Simulation summary

Crystal  Case  Functional  Remark  log base 10 of the per-second reaction rate constant of the adsorbed species at 25 °C  log base 10 of the per-second reaction rate constant of the adsorbed species at 250 °C  log base 10 of the per-second reaction rate constant of the adsorbed species at 600 °C
NH$_2$/H-terminated Si(100)-(2×1) (one of each per dimer, all NH$_2$ on one side of the row)  etch step (*Si)2(*SiH)Si(NH2) + H2O(g) + H2O(g) → (*Si)(*SiH)Si(NH2)(OH) + *SiH + H2O(g) (H2O breaking the Si-Si back bond, with a second H2O as the proton's relay), 1.18 nm² cell  transition-state theory on rev-vdW-DF2//r2SCAN+rVV10  r2SCAN+rVV10 missed its lab check on barriers  -15.6  -4.1  2.0
amorphous SiO$_2$ with a surface Si-CH$_3$ density of 4.1 nm⁻²  etch step (*O)3Si(CH3) + HF(g) + H2O(g) → (*O)2SiF(CH3) + *OH + H2O(g) (HF breaking the Si-O back bond, with H2O as the proton's relay), at the Si that starts bonded to O at 1.61, O at 1.64, O at 1.66 and C at 1.84 Å, whose 1.66 Å bond breaks, 1.45 nm² cell  transition-state theory on HSE06-D3(BJ)//r2SCAN+rVV10 with a CCSD(T) cluster correction  r2SCAN+rVV10 missed its lab check on barriers; may include the release of crowding strain; one patch of a glass that a learned potential made; one site of one small amorphous model  -9.5  -1.1  3.4